Simulation summary

crystal; space group; case; theory; remark; result; lab value
HfSnSi2O8; #82; -; LAK; doubtful; hole effective mass mh* harmonically averaged over directions 1.681 m_0; -
ordered Ga0.25Al0.75N; #215; (001) biaxial strain, ε∥ = +2%, ε⊥ = 0; DFT-PBE; -; "lowest ω_opt(Γ) (< 0 if imaginary) 236.7 cm⁻¹; average electronic part of the relative permittivity 5.037"; -
delta2-MoN; -; -; PBE+D3(BJ); -; "cell length a 2.829 angstrom; unit-cell parameter c 5.658 angstrom; mass density 9.313 g/cm^3; ⟨dNN⟩ 2.161 angstrom; shortest Mo–X distance (X any atom) 2.161 angstrom"; MoN (hexagonal): density 9.2 g/cm³ (298 K)
ordered Si0.5Ge0.5; #194; -; optB86b-vdW; -; mean atomic volume 18.1 Å^3/atom; -